1. cubic sodium monosulfide: HSE06 theoretical band gap E_g 3.5 eV